Computed values

Calculations on HfZrHgIn [I4/mmm] (at p = 15 GPa) with r2SCAN (remark: without LO-TO splitting) yield a highest zone-center phonon frequency of 237 cm⁻¹.
Calculations on MgTaCu4 [F-43m] with vdW-DF-C09 (remark: doubtful: it includes the strain energy of another functional's geometry) yield a formation energy of 0.09 eV per atom.
Calculations on ZnCdAl2Ga2O8 [C2/m] with HSE06 yield a formation energy of -2.07 eV per atom.
Calculations on BaIrRhP2 [I-4m2] with HSE06 yield a volume of 19.6 Å³ per atom.
With PET-MAD-S 1.6 (machine-learned potential), we obtain for NaAg2PoF [P4/mmm] (remark: doubtful: the cell and its end members may not have kept one structure) an energy of mixing from Na3PoF and Ag3PoF in the Pm-3m structure of -30.81 meV/atom.
With r2SCAN, we obtain for MoGeSi [F222] a density of states within about 0.2 eV of the Fermi level of 0.247 states/eV per atom, a Drude plasma energy (mean over directions) of 1.910 eV and a resistivity times mean free path, ρλ (mean over directions) of 51.26 10⁻¹⁶ Ω m².
With GFN1-xTB (tight binding), we obtain for Ga3BP4 [P-4m2] (biaxial ε∥ = +0.75%, (001) plane) (remark: without LO-TO splitting) a highest zone-center phonon frequency of 571 cm⁻¹.
Calculations on ordered BeSe0.75S0.25 [Amm2] with HSE06 yield a formation energy of -0.93 eV per atom.